Simulation summary

Within PBE, cubic perovskite BaRuO3 (Pm-3m) is found to have a DOS spin polarization near E_F of -7.56 %.